Formula & Space group & System & Theory & Remark & Result \\
\hline
ZrCl4 adsorbed on bare monoclinic HfO2(001) & - & coverage 0.95 per nm², intact & RPBE-D3//r²SCAN+rVV10 & not checked against measurements; partly dissociated, with a bond stretched by over 18%; the surface is metastable, as it has a lower form; a bond of the surface opens & Ead (negative values indicate attraction to the surface) -3.06 eV \\
gas-phase ion-pair formation e⁻ + Ga(CH2SiMe3)Cl2 → Ga(CH2SiMe3)Cl⁺ + Cl⁻ + e⁻ & - & - & ωB97M-V//ωB97X-D3(BJ) & not checked against measurements & thermodynamic threshold energy at 0 K 7.35 eV \\
amorphous SiO2 with 4.1 OH per 100 Å² of surface & - & reaction Ru(tmm)(CO)3 → Ru(tmm)(CO)2* + CO (Ru(tmm)(CO)3 = tricarbonyl(trimethylenemethane)ruthenium) at a full inhibitor layer of butanoic acid (bound by nPrCOOH + OH* → C4H7O2* + H2O; 3.4 per nm²), 1.45 nm² cell, gas at 10 Pa & transition-state theory on rev-vdW-DF2//r²SCAN+rVV10 & not checked against measurements; one patch of a glass that a learned potential made; the separated products may be too high; the slab has a lower form; with estimated vibrations & Arrhenius-form activation energy for release of the gaseous product from the surface at 250 °C 0.24 eV; log10 of the first-order rate constant for desorption of the gaseous product in s⁻¹ at 250 °C 12.8 \\
a-InGaZnO4 obtained at a quenching rate of 270 K ps⁻¹ & - & O atom (bonded to 2 Ga and 1 Zn; 2.50 Å from the defect) at an O vacancy (charge 0; the missing O was bonded to 2 In, 1 Ga and 1 Zn; nearest metals Zn at 1.8 Å, In at 1.9 Å, In at 2.7 Å, Ga at 3.3 Å and Ga at 3.5 Å) & LAK on r²SCAN geometries & such values missed their lab check; a learned potential made the glass; includes a lasting rearrangement of the glass & ¹⁷O quadrupole coupling C_Q (eQV_zz/h) 4.73 MHz \\
CH2CCCHCHC* + O* → CHCCCHCHC* + OH* on Ir(211) & - & - & optB88-vdW//rev-vdW-DF2 & not checked against measurements & reaction energy relative to isolated adsorbed species, without coadsorbate interactions -0.08 eV \\
clean TiN(100) surface & - & surface Ti atom (bonded to 5 N, and to O of the adsorbate; 0.1 Å below the adsorbate-free surface's top heavy atom; one of 2 alike) beside reacted hexafluoroacetylacetone (enol) (split into C5H2F5O2 (on Ti) and F (on Ti)), coverage 0.86 per nm² & r²SCAN on r²SCAN+rVV10 geometries & other products may be lower & ground-state partial charge on Ti from Bader analysis 1.88 e; Bader charge of Ti with the core hole (hole charge included) 1.50 e; spread of the Ti 2p3/2 initial-state shifts across like atoms (highest minus lowest) 0.33 eV \\
aqueous cleavage of the Si-Si bond of Si(BH3⁻)(SiH3)(OH)-SiH3 (a cluster model of silicon with boron) by OH⁻ & - & 3 further explicit waters, etchant at 1 mol/L, associative path & ωB97M-V/C-PCM//B3LYP-D4 & this method missed its lab check; continuum solvation is poor at so high a charge & ΔGRC relative to isolated reactants (T = 25 °C) 11.8 kJ/mol; Gibbs free energy of the first transition state (Si-O bond formation) relative to the separated reactants at 25 °C 70.1 kJ/mol; free-energy difference at 25 °C (first intermediate, an adduct, minus separated reactants) 61.1 kJ/mol; free energy of intermediate 2, with the bond cleaved and a new group on the centre, relative to the isolated reactants at 25 °C 5.2 kJ/mol; relative Gibbs energy of the third transition state (hydrogen transfer, 25 °C, separated reactants = 0) 17.4 kJ/mol; relative Gibbs energy of the post-reaction complex (25 °C, separated reactants as zero) -67.3 kJ/mol \\
Σ17 (223)[1-10] symmetric tilt grain boundary in rock-salt ZrN & - & - & r²SCAN + Landauer transport & this method missed its lab check on pure metals' clean boundaries; may not be converged & RA 2.96 fΩ m²; average electron reflection coefficient 77.4 %; Landauer conductance per unit area 0.2616 ×10¹⁵ S/m² \\
amorphous TiO2 with 4.1 OH per nm² & - & reaction [C4H9O3P]H* + MoO2Cl2 → [C4H9O3P]MoO2Cl* + HCl at a full inhibitor layer of butylphosphonic acid (bound by BuPO3H2 + OH* → PC4H10O3* + H2O; 3.4 per nm²), 1.46 nm² cell & ωB97M-V//r²SCAN+rVV10 & not checked against measurements; a chelated product may be lower; one patch of a glass that a learned potential made; the separated products may be too high & overall reaction energy, separated reactants to separated products 0.31 eV \\
beta-Si3N4 & - & N vacancy defect (v_{N}), charge 0, spin 1/2, on the N site with 3 Si at a mean 1.73 Å, about Cs symmetry, nucleus: N with 3 Si at 1.73 to 1.76 Å, 4.25 Å from the atom with the most spin, mean of 2 alike & DD-PBE0 on HSE06 geometries & - & isotropic hyperfine parameter A_iso of ¹⁴N 7.21 MHz; ¹⁴N anisotropic hyperfine constant b (A∥ = a + 2b) 1.02 MHz; ¹⁴N nuclear quadrupole coupling constant -2.42 MHz; Voronoi spin population of the atom 0.021 electrons \\
H at an interstitial site in amorphous In-Ga-Zn oxide (In:Ga:Zn = 3:1:2 at. ratio) & - & mean over sites & HISS + transition-state theory with r²SCAN prefactors & a learned potential made the glass; not checked against measurements; in r2SCAN it would probably ionise first at some sites & lg(k/s⁻¹) for the lowest-barrier H jump from metal to metal at 100 °C in charge state -1 1.0; lg(k/s⁻¹) for the lowest-barrier H jump from metal to metal at 250 °C in charge state -1 4.5; lg(k/s⁻¹) for the lowest-barrier H jump from metal to metal at 400 °C in charge state -1 6.4 \\
gaseous Zn(Me-amd)2⁺ & - & doublet, cation of: bis(N,N'-dimethylacetamidinato)zinc & ωB97X-D3(BJ) & - & zero-point energy 7.144 eV \\
rock-salt LaBi & - & - & PBEsol + Boltzmann transport with electron-phonon scattering & the same calculation in r2SCAN missed its lab check on Hall coefficients for a constant mean free path; without dispersion, so weakly bound layers or chains may lie too far apart; may not be converged; the functionals disagree on the Hall coefficient's sign & ordinary low-field Hall coefficient RH at 295 K (negative for electrons) 3.69 ×10⁻¹⁰ m³/C; phonon-limited μH(295 K) 8.7 cm2/V·s \\
additional N atom in a-Ti42Si8N50 & - & in one cell, at the most stable site, with nearby atoms Si 1.72, Ti 2.09, Ti 2.12, Ti 2.27, Ti 2.60 Å away, without zero-point energy & RPBE on rescaled r²SCAN geometries & not checked against measurements; the glass itself settled at a site, which makes this unsure; a learned potential made the glass & energy change per atom on dissolving from N2 gas into the most stable site -1.63 eV \\
a-InZnO (In:Zn = 1:1) & - & O atom (neighbours Zn at 1.91 Å (which has 4 O), Zn at 2.06 Å (4 O), In at 2.10 Å (5 O), In at 2.27 Å (6 O); H at 2.20 Å; 2.2 Å from the defect) at interstitial H (charge 0; as H on metal; nearest metals Zn at 1.6 Å, Zn at 1.9 Å, In at 2.4 Å, Zn at 3.1 Å and Zn at 3.2 Å) & LAK on r²SCAN geometries & a learned potential made the glass; the structure isn't a minimum in HSE06; this form is never the stable one in HSE06 & local s spin magnetization inside the PAW sphere 0.003 electrons; spin-up minus spin-down p occupancy of the atom's PAW sphere 0.112 electrons \\
TaP & I41md, no. 109 & isolated [110] nanowire with a diameter of 0.65 nm, made, 10 atoms per repeat, as Ta5P5 & DFT (r2SCAN) & not checked against measurements; partly reconstructed from the ideal cut & energy per atom relative to the bulk crystal at 0 K 0.992 eV per atom; energy relative to bulk, normalised to the nominal surface area (T = 0 K) 1.65 J/m2 \\